- Co2Cu2InAl [P-6m2]: PBEsol DOS(EF) 0.600 states/eV per atom, degree of spin polarisation around EF -27.06 %, maximum atom-resolved spin moment 1.053 Bohr magnetons
- C15 HfZn2 [Fd-3m]: r2SCAN+SOC DOS(EF) 1.242 states/eV per atom, G_VRH 68.80 GPa, Young's modulus (Voigt–Reuss–Hill average) 173.9 GPa, elastic stiffness constant C11 213.6 GPa, elastic stiffness constant C12 77.06 GPa, elastic stiffness constant C44 69.17 GPa
- CdGeN2 [P3m1], (10-10) in-plane biaxial strain of +2%: LDA DOS(EF) 0.109 states/eV per atom, E(ε) − E(0) 8.257 meV/atom, mean in-plane stress σ∥ (positive = tensile) 4.931 GPa
- simple cubic Ge [Pm-3m]: PBE+D3(BJ) DOS(EF) 0.477 states/eV per atom, G_VRH 24.37 GPa, Young's modulus (Voigt–Reuss–Hill average) 66.11 GPa, elastic stiffness constant C11 177.5 GPa, elastic stiffness constant C12 26.44 GPa, elastic stiffness constant C44 8.62 GPa; vs expt.: Ge (Fd-3m): Young's modulus = 130 GPa; Ge (diamond cubic, Fd-3m): shear modulus = 52 GPa (300 K, square root of c44(c11-c12)/2 from single-crystal constants)
- tetragonal BaNi2As2 [I4/mmm], +2.25% biaxial strain in the (001) plane, other dimensions held: LDA DOS(EF) 0.734 states/eV per atom, E(ε) − E(0) 11.80 meV/atom, mean in-plane stress σ∥ (positive = tensile) 4.237 GPa
- AgAl [Pmmn], (010) in-plane biaxial strain of -1.2%: PBE DOS(EF) 0.236 states/eV per atom, mean in-plane stress σ∥ (positive = tensile) -1.580 GPa
- Ni6BSi2 [P-62m]: rVV10 DOS(EF) 0.471 states/eV per atom
- CrSn2 [P6_422]: PBE (remark: not the ground state) DOS(EF) 0.826 states/eV per atom, maximum atom-resolved spin moment 3.334 Bohr magnetons
- VRuO4 [Cmmm]: PBE DOS(EF) 0.637 states/eV per atom
- PNbSe4 [Cmmm]: PBE DOS(EF) 0.378 states/eV per atom
- Ge3C [R3m]: PBE DOS(EF) 0.135 states/eV per atom
- Ti4In2BO [P-3m1]: PBE DOS(EF) 0.580 states/eV per atom
- NiWNb2Mo4 [P4/mmm]: PBEsol DOS(EF) 1.231 states/eV per atom
- fcc Nb: LDA DOS(EF) 1.465 states/eV per atom, Fermi velocity averaged over the Fermi surface 5.374 10⁵ m/s
- NiSi2 [I4/mmm]: PBEsol DOS(EF) 0.569 states/eV per atom, Fermi velocity averaged over the Fermi surface 6.307 10⁵ m/s, E − E_fluorite 380.6 meV/atom
- HgSnN2 [P-6m2]: LDA (remark: doubtful) DOS(EF) 0.342 states/eV per atom
- CdIn2HfO4 [P-3m1]: LDA (VWN) (remark: doubtful) DOS(EF) 0.228 states/eV per atom
- PtPdIr2Si4 [Pm]: PBE DOS(EF) 0.143 states/eV per atom
- antiperovskite Sc3AlN: PBEsol DOS(EF) 0.470 states/eV per atom, G_VRH 91.87 GPa, Young's modulus (Voigt–Reuss–Hill average) 218.3 GPa, elastic stiffness constant C11 244.6 GPa, elastic stiffness constant C12 52.74 GPa, elastic stiffness constant C44 89.26 GPa; vs expt.: Young's modulus = 249 GPa (cubic)
- Ta3Co3Ge2Si [P-6]: revPBE DOS(EF) 0.708 states/eV per atom
- Heusler MgNi2In: PBE DOS(EF) 0.596 states/eV per atom, Fermi velocity averaged over the Fermi surface 5.913 10⁵ m/s
- TiNbGeSi3 [C2], uniaxial [100] strain of +1%, laterally clamped: PBEsol DOS(EF) 0.251 states/eV per atom, E(ε) − E(0) 1.538 meV/atom, σ_uniaxial (tensile > 0) 3.428 GPa
- InGaBi2 [R3m], cell parameters taken from InGaSb2: TPSS DOS(EF) 0.082 states/eV per atom
- SiC [P-6m2]: r2SCAN DOS(EF) 0.256 states/eV per atom, Fermi velocity averaged over the Fermi surface 11.44 10⁵ m/s, total energy with respect to the R3m structure 1470 meV/atom